{"compound": "ZrNbN2", "space_group": "Pmmn", "method": "r2SCAN", "density [g/cm³]": 7.785, "mean distance to the nearest neighbour [Å]": 2.232}